DFT results

When substitutional Pt complexed with a F interstitial defect in diamond cubic Si in Fd-3m (charge 0, spin 1/2, about Cs symmetry, nucleus: Si with 1 F at 1.85 Å, 1 Pt at 2.25 Å and 2 Si at 2.34 Å, 2.25 Å from the atom with the most spin) is calculated with hybrid DFT (HSE06) (remark: sensitive to the k-mesh; the isotropic part lacks core polarization), the ²⁹Si principal hyperfine coupling constant (smallest in magnitude) is 18.8 MHz, the median-magnitude eigenvalue of A(²⁹Si) is 22.0 MHz and the largest-magnitude principal value of the ²⁹Si hyperfine tensor is 23.0 MHz.